Calculated properties

Y3O4Br [Cmcm], Se on Br's site | r2SCAN with HSE06 band edges | zero-phonon line for electron capture in charge state 0: 3.80 eV | relaxation energy for electron capture in charge state 0: 0.67 eV | average phonon energy for electron capture in charge state 0: 51 meV | Huang–Rhys factor (lower bound) for electron capture in the 0 charge state: 13.3 | configuration-coordinate crossing-point barrier for electron capture by the 0 charge state: 3.62 eV | emission peak energy for radiative electron capture in charge state 0: 3.12 eV
W2CuLaO8(10-1) surface [No. 2], terminated by O over O | DFT (r2SCAN) | surface energy per unit area: 0.54 J m-2
TaGaBa2O6 [No. 225], v_Ga×, Ga-rich | DFT (r2SCAN) | formation energy E_f: 9.48 eV
tetraindium tritelluride (In4Te3) [No. 58], (120)-oriented surface, terminated by half a layer of Te over In, from the bulk band edges | r2SCAN+rVV10 | ionization potential (IP): 4.60 eV
Ti1.5V2.5O7 [No. 1], random mixed crystal | r2SCAN+U | E_f: -2.82 eV atom⁻¹
AsS2 [No. 4], Se_S, site 2a at 0.4 0.82 0.25 | r2SCAN+rVV10 with HSE06 band edges | no-phonon line energy for hole trapping by the defect in charge state -2: 1.67 eV | reorganisation energy λ for hole capture by a centre of charge -2: 0.60 eV | mean phonon energy E_ph for capture of a hole by the -2 charge state: 16 meV | lower bound on the Huang–Rhys factor S for hole capture in charge state -2: 36.7 | classical energy barrier for hole capture by multiphonon emission at charge -2: 0.48 eV | luminescence band maximum for radiative capture of a hole by the defect with charge -2: 1.07 eV
CdCu2SiSe4(103) surface [No. 121], terminated by Cu over Se, from the bulk band edges | hybrid DFT (HSE06) | ionization potential (IP): 5.67 eV
SrCuSn2 [Cmcm], (001) surface, ending in SrCuSn2 over SrCuSn2 | DFT (r2SCAN) | average surface stress (f_xx + f_yy)/2 (positive in tension): 1.9 N/m
molybdenum sulfide selenide (MoSeS) [No. 164], Ni_Mo, in the growth that favours it most | r2SCAN+rVV10 with HSE06 band edges (remark: further charges may be stable) | ΔH_f (E_F = E_VBM + E_g/2): 2.67 eV
C-type scandium oxide, Si_Sc–Si_Sc center | hybrid DFT (HSE06) | metastable (-/2-) charge transition level above the VBM: 4.86 eV | metastable (-/2-) charge transition level below the CBM: 0.84 eV
calcium cyanamide (CaCN2) [No. 166] | r2SCAN with HSE06 band edges (remark: only lower bounds) | p-type doping limit above the VBM: 1.00 eV | depth of the n-type pinning level below E_C: 0.03 eV
rhombohedral barium titanate [No. 160], La_Ti, in the growth that favours it most | r2SCAN with HSE06 band edges (remark: further charges may be stable) | energy of formation for net charge +1 with the electron chemical potential at the VBM: 3.43 eV | energy of formation for net charge 0 with the electron chemical potential at the VBM: 2.59 eV | energy of formation for net charge -1 with the electron chemical potential at the VBM: 3.14 eV